Computed values

TaSi3C2Ge2 (Cmm2) | AM05 | density of states within about 0.2 eV of the Fermi level 0.389 states/eV per atom
TaLaZn2N4 (I-4m2), at 6 GPa | WC | density of states within about 0.2 eV of the Fermi level 0.013 states/eV per atom
GaCoCr2 (Fm-3m), at 4.5 GPa | RPBE | density of states within about 0.2 eV of the Fermi level 1.134 states/eV per atom | mean Fermi velocity 1.829 10⁵ m/s | spin polarisation near the Fermi level 64.12 % | largest spin moment on one atom 2.299 μB
PtNiS2 (P-3m1), on the lattice of PdPtS2 | PBE+rVV10L | density of states within about 0.2 eV of the Fermi level 0.620 states/eV per atom | mean Fermi velocity 3.137 10⁵ m/s
NbMo5 (Cmmm) | r²SCAN | density of states within about 0.2 eV of the Fermi level 0.494 states/eV per atom
BaSc2NbO6 (R32), on the lattice of SrSc2NbO6 | GGA-PBE | density of states within about 0.2 eV of the Fermi level 0.528 states/eV per atom
GaNaSSe (P-6m2) | PBE+D3(BJ) | density of states within about 0.2 eV of the Fermi level 0.472 states/eV per atom
Fe2CoNi (P4/mmm), +1% uniaxial strain along [001] | LAK | density of states within about 0.2 eV of the Fermi level 0.896 states/eV per atom | mean Fermi velocity 3.347 10⁵ m/s | spin polarisation near the Fermi level -70.59 % | largest spin moment on one atom 3.046 μB
YNb (Cm) | GGA-PBE | density of states within about 0.2 eV of the Fermi level 1.343 states/eV per atom
Ni2PtFe (Pmma), +2.4% uniaxial strain along [100] | GGA-PBE | density of states within about 0.2 eV of the Fermi level 0.759 states/eV per atom | spin polarisation near the Fermi level -56.01 % | largest spin moment on one atom 2.959 μB
Hf2Ge2SeS (P4mm) | LDA (remark: doubtful) | density of states within about 0.2 eV of the Fermi level 0.133 states/eV per atom
NbTiHfN3 (I4mm), +0.5% uniaxial strain along [110] | GGA-PBEsol | density of states within about 0.2 eV of the Fermi level 0.384 states/eV per atom | energy relative to the unstrained cell 0.390 meV/atom | uniaxial stress, positive in tension 3.023 GPa
TiZrHf3N5 (Imm2), +0.75% biaxial strain in the (001) plane | GGA-PBE | density of states within about 0.2 eV of the Fermi level 0.348 states/eV per atom | energy relative to the unstrained cell 2.012 meV/atom | mean in-plane stress, positive in tension 3.741 GPa
CsCl-type AgSc | r²SCAN | density of states within about 0.2 eV of the Fermi level 0.729 states/eV per atom
In2BPSb2 (P3m1) | r²SCAN | density of states within about 0.2 eV of the Fermi level 0.108 states/eV per atom
Mo2As2O (R-3m), +3% uniaxial strain along [0001] | r²SCAN | density of states within about 0.2 eV of the Fermi level 0.744 states/eV per atom | energy relative to the unstrained cell 8.993 meV/atom
PdRuMn6 (P-6m2), +1.5% biaxial strain in the (0001) plane, other dimensions held | WC | density of states within about 0.2 eV of the Fermi level 1.112 states/eV per atom
Co3Ni3Sb2 (P4mm) | GGA-PBEsol | density of states within about 0.2 eV of the Fermi level 0.763 states/eV per atom | spin polarisation near the Fermi level -21.28 % | largest spin moment on one atom 0.592 μB
Ti3ZrSi2Ge2 (Pm) | GGA-PBEsol | density of states within about 0.2 eV of the Fermi level 0.303 states/eV per atom
CuAsF4 (Cmmm), at 12 GPa | GGA-PBEsol | density of states within about 0.2 eV of the Fermi level 0.474 states/eV per atom | spin polarisation near the Fermi level -66.43 % | largest spin moment on one atom 0.205 μB
Ga2NSb (P3m1), at 5 GPa | GGA-PBEsol | density of states within about 0.2 eV of the Fermi level 0.233 states/eV per atom | mean Fermi velocity 9.372 10⁵ m/s
ReWO6, 2D sheet, +1% biaxial strain in its plane | GGA-PBEsol | density of states within about 0.2 eV of the Fermi level 0.246 states/eV per atom | energy relative to the unstrained cell 3.405 meV/atom | mean in-plane stress, positive in tension 3.321 N/m
ω-titanium | r²SCAN (remark: doubtful: the average over energy may be far from the value at the Fermi level itself, and can even change the other way) | density of states within about 0.2 eV of the Fermi level 0.837 states/eV per atom
SnPb2Ge (P-4m2), -3% uniaxial strain along [110], other dimensions held | GGA-PBEsol | density of states within about 0.2 eV of the Fermi level 0.189 states/eV per atom | mean Fermi velocity 6.974 10⁵ m/s | energy relative to the unstrained cell 5.295 meV/atom | uniaxial stress, positive in tension -1.581 GPa
InAgAu2 (P-6m2) | r²SCAN | density of states within about 0.2 eV of the Fermi level 0.240 states/eV per atom | mean Fermi velocity 10.84 10⁵ m/s
TaTiSiGe (Pmmm), +2.25% biaxial strain in the (001) plane, other dimensions held | GGA-PBEsol | density of states within about 0.2 eV of the Fermi level 0.501 states/eV per atom | energy relative to the unstrained cell 14.94 meV/atom | mean in-plane stress, positive in tension 6.665 GPa
Ru3NbZr2Si3 (Amm2), -3% uniaxial strain along [010], other dimensions held | GGA-PBEsol | density of states within about 0.2 eV of the Fermi level 0.575 states/eV per atom | energy relative to the unstrained cell 16.38 meV/atom | uniaxial stress, positive in tension -11.90 GPa
Sn2SSe2Te (P3m1) | LDA | density of states within about 0.2 eV of the Fermi level 0.481 states/eV per atom
Ge2SiC (R3m) | optB88-vdW | density of states within about 0.2 eV of the Fermi level 0.126 states/eV per atom
Ti2CS2 (I4/mmm) | GGA-PBEsol (remark: doubtful) | density of states within about 0.2 eV of the Fermi level 0.233 states/eV per atom
Sc3CoC4 (Immm), +1% biaxial strain in the (001) plane | GGA-PBE | density of states within about 0.2 eV of the Fermi level 0.395 states/eV per atom | energy relative to the unstrained cell 2.607 meV/atom | mean in-plane stress, positive in tension 3.865 GPa
TiFe (Pm-3m) | GGA-PBE | density of states within about 0.2 eV of the Fermi level 0.302 states/eV per atom | mean Fermi velocity 4.458 10⁵ m/s | Drude plasma energy (mean over directions) 3.636 eV | resistivity times mean free path, ρλ (mean over directions) 20.50 10⁻¹⁶ Ω m²